DFT results

Compound  System  Functional  Remark  BE(Ge 3d5/2) relative to E_vac of the surface prior to adsorption (single-line experimental calibration) [eV]  ΔEB(Ge 3d5/2) relative to the substrate line [eV]
clean (100) surface of germanium with p(2×2) ordering of buckled dimers  surface Ge atom (bonded to 3 Ge, and to N of the adsorbate; 0.5 Å below the adsorbate-free surface's top heavy atom) beside intact adsorbed trisilylamine, at a coverage of 0.78/nm²  HSE06 ΔSCF on r2SCAN+rVV10 geometries  its lab check passed, but had no case like this; a 3p hole stands in for the 3d one; at best metastable, as a reacted form is lower  34.34  0.52